Calculated properties

When Au on Mo's site at the 1/2⟨111⟩ 71° mixed dislocation in Mo (Im-3m) (Burgers vector 1/2⟨111⟩, line along ⟨111⟩, glide plane (110), one defect per 8.1 Å of line) is calculated with DFT (PBEsol), the distance between Au and its closest neighboring atom at the core is 2.65 Å, the Loewdin partial charge of the gold atom at the dislocation core is 0.53 e, the distance of the lowest-energy site from the dislocation core centre is 2.1 Å and the excess Voronoi volume of its most stable site in the clean dislocation core is 12.4 %.

When the coherent twin interface on the (111) plane in boron arsenide (BAs) (F-43m) (ortho-twin, one boundary per 36 Å) is calculated with HSE06 on r²SCAN geometries (remark: not checked against measurements), the calculated band gap of the unfaulted crystal is 1.827 eV.

When reacted SiH3(NiPr2) (split into C6H16NSi (on O) and H (on Hf)) on bare m-HfO2(-111) surface (coverage = 0.76/nm2) is calculated with r²SCAN on r²SCAN+rVV10 geometries (remark: other products may be lower), the adsorbate-induced vacuum level shift relative to the adsorbate-free surface is -0.69 eV.

When the surface reaction PH3* → PH2* + H* on the Ni-terminated δ-Ni2Si(100) surface (axes b < a < c) is calculated with harmonic transition-state theory on rev-vdW-DF2 (remark: this method missed its lab check on barriers), the log₁₀ of the forward rate constant k_f (s⁻¹) at 200 °C is 11.6, the log₁₀ of the forward rate constant k_f (s⁻¹) at 300 °C is 11.6, the log₁₀ of the forward rate constant k_f (s⁻¹) at 400 °C is 11.7, the log10 of the site-normalized backward rate constant in s⁻¹ at unit coverages, 300 °C is 8.5 and the common logarithm of the reaction probability per molecule striking the surface from the gas at 300 °C is 0.0.

When wurtzite ZnO with Li on 4.17% of the cation sites and Sc on 4.17% of the cation sites (stress-free, one quasi-random Zn44Li2Sc2O48 cell) is calculated with DFT-LDA (remark: not checked against measurements), the c-axis longitudinal speed of sound under open-circuit conditions is 6.43 km/s.

We ran HSE06 ΔSCF on r²SCAN+rVV10 geometries on an N atom (in C6H18HfMgN3O; bonded to 2 C and Hf; one of 2 alike) of the adsorbed product of the step Mg-O-H* + Hf(NMe2)4 → Mg-O-Hf(NMe2)3* + HNMe2 (earlier: MgCp2 binds at O-H and loses Cp as CpH, then H2O replaces the grafted group's Cp with OH, releasing CpH) on α-cristobalite SiO2(101) with 4.9 single silanols per nm² (coverage 0.61 per nm²) (remark: its lab check passed, but had no case like this; the product may have lower forms) and found that its N 1s XPS binding energy referred to the vacuum level of the surface before adsorption and calibrated to a single measured peak is 403.58 eV.

We ran RPBE//rev-vdW-DF2 on SiH* → H* + Si* on Ni/Si-terminated NiSi(111) and found that its energy barrier for the surface reaction from the adsorbed initial state is 0.60 eV.

When bare Ru(0001) following hydrogen adsorption, 23.8 × 10¹⁴ cm⁻² H added (0.76 nm^2 surface supercell) is calculated with RPBE//r²SCAN+rVV10 (remark: r2SCAN+rVV10 missed its lab check on level shifts), the electronic work function is 4.54 eV and the work function change relative to the unmodified surface is -0.26 eV.

We ran transition-state theory on r²SCAN+rVV10 (no better than guessing on published processes) on the initial uptake of MoO2Cl2 after the inhibitor CF3COOH (100 Pa; a full layer wherever it stays) on bare Mo(110) vs. amorphous Si3N4, NH2 and NH densities 4.3 and 4.3 nm⁻² (precursor supplied at 10 Pa) (remark: this method missed its lab check on sticking probabilities; first steps on ideal surfaces, not a film's selectivity; one patch of a glass that a learned potential made; the limits are for a further step that takes 1 s or no time; the slab has a lower form; this approach missed its lab check on selectivity; uptake on Mo(110) is rough; uptake on Si3N4 may be too high) and found that its lower bound on log10 of the ratio of uptake rates, Mo(110) to Si3N4, at 250 °C is 6.9, its lower bound on log10 of the ratio of uptake rates, Mo(110) to Si3N4, at 400 °C is 2.3, its upper limit of the common logarithm of the uptake rate on Mo(110) divided by that on Si3N4, 250 °C is 9.9 and its upper limit of the common logarithm of the uptake rate on Mo(110) divided by that on Si3N4, 400 °C is 8.7.

We ran ωB97M-V//ωB97X-D3(BJ) on the gas-phase dissociative electron attachment e⁻ + i-C4H10 → tBu + H⁻ (parent molecule: isobutane) (remark: not checked against measurements) and found that its 0 K thermochemical limit for the reaction is 3.28 eV.

We ran RPBE on rhodium metal (Rh) (Fm-3m) (remark: not checked against measurements) and found that its squared Drude plasma energy is 93.8 eV².

We ran transition-state theory on rev-vdW-DF2//r²SCAN+rVV10 on the reaction Si-H* + HfCl4 → Si-Cl* + HfHCl3 on β-Si3N4(0001) surface terminated with 6.0 Si-H and 6.0 NH groups per nm² (A = 1.50 nm², P = 10 Pa) (remark: this method missed its lab check on sticking probabilities) and found that its base-10 logarithm of the per-site net rate in s⁻¹ at 150 °C, assuming no competing reactions is -14.0, its base-10 logarithm of the per-site net rate in s⁻¹ at 250 °C, assuming no competing reactions is -11.5, its base-10 logarithm of the per-site net rate in s⁻¹ at 350 °C, assuming no competing reactions is -9.9 and its base-10 logarithm of the per-site net rate in s⁻¹ at 450 °C, assuming no competing reactions is -8.6.

When a Ga atom (bonded to 5 O; 3.86 Å from the defect) at an O vacancy (charge +2; the missing O was bonded to 1 In and 3 Zn; nearest metals Zn at 2.0 Å, In at 2.2 Å, Zn at 2.4 Å, Zn at 2.7 Å and Zn at 3.3 Å) in amorphous InGaZnO4 is calculated with r2SCAN meta-GGA (remark: not checked against measurements; a learned potential made the glass; includes a lasting rearrangement of the glass; without the cell's charged background, about 0.2 eV higher per unit of positive charge; with the core hole its sign may differ), the initial-state chemical shift of the Ga 1s binding energy from its mean in the defect-free film is 0.10 eV and the initial-state chemical shift of the Ga 1s XPS binding energy from the same atom's defect-free value is 0.25 eV.

When EtSH adsorbed on bare bixbyite In2O3(111) (coverage 0.56 per nm², reacted: split into C2H5S (on In) and H (on O), 1 S-H bond opened) is calculated with ωB97M-V//r²SCAN+rVV10 (remark: not checked against measurements; other products may be lower), the E_ads for reactive adsorption from the gas phase (negative if exothermic) is -2.51 eV.

We ran r²SCAN+rVV10 on the reaction GeH4 → GeH3* + H* (opening one of the surface's Si-Si bonds) on Si(110) surface with each topmost Si atom capped by one hydrogen atom (simulation cell cross-section 1.25 nm²) (remark: not checked against measurements) and found that its ΔE_r for forming the adsorbed products from the non-interacting reactants is 0.76 eV.

When initially bare a-Al2O3 with 5.4 HCl adsorbed per nm² (1.11 nm^2 surface supercell) is calculated with r²SCAN+rVV10 (remark: a rebuilt layer, which a real surface needn't reach; from a provisional projection; one patch of a glass that a learned potential made), the mean H-O ICOHP for added H bonded to 1 O is -8.96 eV and the ICOBI_avg (H–O) for added H with 1 H–O bonds is 0.75.

We ran r²SCAN+rVV10 on wurtzite Zn0.67Mg0.33O with Y on 8.33% of the cation sites and compensating vacancies on 4.17% of the cation sites (stress-free, one quasi-random Zn26Mg16Y4O48 cell, single domain) and found that its e33 (clamped-ion) is -0.43 C/m2, its internal-strain term of e33 is 2.05 C/m2 and its clamped-ion component C33 of the elastic tensor is 282 GPa.

When gaseous FeI(CO) (name: carbonyliodoiron) is calculated with B2GP-PLYP-D3(BJ)//ωB97X-D3(BJ) (remark: not checked against measurements; probably a little low, as the bonds to iodine come out too short), the EA_vert is 0.80 eV and the vertical detachment energy (VDE) of the anion is 1.20 eV.

We ran r²SCAN+rVV10//rev-vdW-DF2 on the reaction Ti(N(CH3)2)4* + H* → Ti(N(CH3)2)3* + HN(CH3)2* on Si-terminated TiSi(210) (axes b < c < a) (remark: the same calculation in rev-vdW-DF2 missed its lab check) and found that its activation barrier from reactants adsorbed at infinite separation is 0.75 eV.

We ran CCSD(T)//ωB97X-D3(BJ) on the electron-induced dipolar dissociation of gaseous Al(SiH3)3 into Al(SiH3)2⁺ and SiH3⁻ (remark: not checked against measurements) and found that its 0 K thermochemical limit for the reaction is 7.86 eV.

When a bilayer of α-In2Se3 (fourfold side down) on α-In2Se3 (fourfold side up) in AcBbA AbBcA stacking (at +2% biaxial strain, sites lettered from the bottom, anions in capitals) is calculated with optB86b-vdW (remark: not checked against measurements; a layer's own planes slip at some shifts, so it may keep its form only by symmetry; sensitive to the choice of valence shells), the energy difference from the AcBbA BcCaB-stacked bilayer is 108.65 meV per unit cell and the vertical separation between the closest atomic planes of neighboring layers is 3.832 Å.

When wurtzite AlN co-doped with Be (25% of cation sites) and Ti (25% of cation sites) (unstressed single-domain crystal, disorder represented by a single Al24Be12Ti12N48 quasirandom cell) is calculated with DFT (PBEsol) (remark: not checked against measurements; linear only in small strains), the elastic constant C11 is 308 GPa, the elastic constant C12 is 145 GPa, the elastic constant C13 is 128 GPa, the elastic constant C33 is 186 GPa and the elastic constant C44 is 107 GPa.

We ran ωB97M-V//ωB97X-D3(BJ) on gaseous BCl2⁻ (anion of: boron dichloride) and found that its ground state multiplicity M is 1.

When an O atom (bonded to 1 In and 2 Ga; 3.72 Å from the defect) at an O vacancy (charge 0; the missing O was bonded to 3 Ga; nearest metals Ga at 1.4 Å, Ga at 1.5 Å, Ga at 2.3 Å, Ga at 2.7 Å and Ga at 3.4 Å) in amorphous In-Ga-O with In:Ga = 1:5 is calculated with r2SCAN meta-GGA (remark: not checked against measurements; a learned potential made the glass; includes a lasting rearrangement of the glass; with the core hole its sign may differ), the initial-state chemical shift of the O 1s binding energy from its mean in the defect-free film is -0.38 eV and the initial-state chemical shift of the O 1s XPS binding energy from the same atom's defect-free value is -0.03 eV.

When the reaction butanal → C4H7O* + H* (by C-H scission) on TiN(111), with a full layer of O in the places of the next N, and H on one O in three (0.93 nm² cell) is calculated with r²SCAN+rVV10 (remark: this method missed its lab check on barriers; a lower path may exist), the energy barrier with respect to the adsorbed state is 3.55 eV and the apparent activation energy relative to the separated reactants is 2.76 eV.

We ran r²SCAN+rVV10 on orthorhombic Pca2_1 ZrO2 with La and Y on 3.12% and 3.12% of the cation sites and compensating V_O on 1.56% of the O sites (zero stress, single Zr30LaYO63 SQS, homogeneous polarization switching via Pbcm, O ions crossing the cation planes) and found that its volume per cation site at the transition state is 33.59 Å^3 and its calculated energy gap (at the transition state) is 3.80 eV.

We ran HSE06-D3(BJ)//r²SCAN+rVV10 on the etch reaction HfF4(s) + HCOOH(g) → HfF3(HCOO)(g) + HF(g) of bulk crystalline HfF4 (C2/c) (remark: only r2SCAN+rVV10 has a lab check's verdict) and found that its total reaction energy per atom removed is 2.58 eV.

When La/Al co-doped CaTiO3 perovskite (2 La replacing Ca and 2 Al replacing Ti per 8 f.u.) (one SQS supercell relaxed to zero stress, P1 symmetry, pseudocubic a ≤ b ≤ c) is calculated with PBEsol on r²SCAN+rVV10 geometries (remark: not checked against measurements), the avg. La Born effective charge (BEC, aa component) is 3.98 e, the mean Born effective charge Z*_bb of La is 3.98 e, the mean lanthanum Born dynamical charge along c is 4.43 e, the avg. Ca Born effective charge (BEC, aa component) is 2.58 e, the mean Born effective charge Z*_bb of Ca is 2.58 e and the mean calcium Born dynamical charge along c is 2.52 e.

When the first intermediate in the aqueous cleavage of the Si-N bond of Si(NH2)2F-NHSiH3 (a cluster model of silicon nitride) by HF (3 further explicit waters, etchant at 1 mol/L, associative path; at this point: adduct) is calculated with ωB97M-V/SMD//B3LYP-D4, the Si-N Wiberg bond order (bond to the leaving group) is 0.77, the IAO charge on the central Si atom is 1.86 e and the IAO charge on the leaving N is -1.19 e.

When gaseous MnI2 (name: manganese diiodide) is calculated with CCSD(T)//ωB97X-D3(BJ) (remark: not checked against measurements; includes a large, rough spin-orbit shift), the first vertical ionization energy is 9.40 eV.

We ran B3LYP-D4/C-PCM on the seventh transition state in the aqueous cleavage of the Si-N bond of Si(NH2)3-N(CH3)SiH3 (a cluster model of SiCN) by acid hydrolysis with H3O⁺ (3 further explicit waters, etchant at 1 mol/L, associative path; at this point: Si-N breaks) and found that its internuclear distance of the scissile Si–N bond to the leaving group is 2.706 Å and its magnitude of the unstable-mode frequency is 87 cm-1.

When a free-standing (101) film of 5 cation layers cut from tetragonal (P42/nmc) Hf0.5Zr0.5O2 (indexed on a 3.6 × 3.6 × 5.2 Å cell, Hf and Zr in alternate planes, in-plane lattice relaxed, with areas as cut, bare) is calculated with r²SCAN+rVV10 (remark: not checked against measurements), the out-of-plane distance between metal-ion layers 1 and 2, numbered from the termination with the higher vacuum level is 3.021 Å, the out-of-plane distance between metal-ion layers 2 and 3, numbered from the termination with the higher vacuum level is 3.091 Å, the out-of-plane distance between metal-ion layers 3 and 4, numbered from the termination with the higher vacuum level is 3.090 Å and the out-of-plane distance between metal-ion layers 4 and 5, numbered from the termination with the higher vacuum level is 3.006 Å.